DFT results

crystal  space group  case  theory  remark  result
In3As2P  I-4m2, No. 119  -  PET-OMAD-S (machine-learned potential)  -  V/N 27.3 Å^3/atom
AlCuBr4  I-4, No. 82  -  SOGGA  -  VRH shear modulus G 7.16 GPa; E_VRH 16.92 GPa; elastic stiffness coefficient c11 14.66 GPa; elastic stiffness coefficient c12 1.30 GPa; elastic stiffness coefficient c13 8.77 GPa
Ga2Na2O2SSe  Pm, No. 6  -  r2SCAN meta-GGA  -  unit cell dimension a 5.647 Å; unit-cell edge length b 3.734 Å; lattice parameter c 7.251 Å; crystallographic density D_x 3.567 g cm⁻³; average nearest-neighbour interatomic distance 2.097 Å; ∠(a, c) of the conventional cell 90.11 deg
PtRu2  P-6m2, No. 187  -  r2SCAN meta-GGA  -  calculated bandgap 0.00 eV
TlInBi2O8  C2/m  -  HSE06 hybrid DFT  doubtful  hole conductivity effective mass (directional harmonic mean) 2.556 m₀
GaScO3  R3c  -  r2SCAN+D3(BJ)  -  formation energy from the elements -2.97 eV per atom
LaAuZn2Ga  I4mm  -  r2SCAN meta-GGA  -  density of states within about 0.2 eV of the Fermi energy 0.447 states/eV per atom; unscreened plasma energy averaged over polarisation directions 5.168 eV; in-plane Drude plasma frequency 5.141 eV; c-axis Drude plasma frequency 5.219 eV; direction-averaged ρλ 12.93 10⁻¹⁶ Ω m²; in-plane ρλ product 12.24 10⁻¹⁶ Ω m²
CuAg3Cl4  I-42m, No. 121  +2.4% biaxial strain in the (100) plane  DFT (PBEsol)  without LO-TO splitting  highest optical phonon frequency at Γ 240 1/cm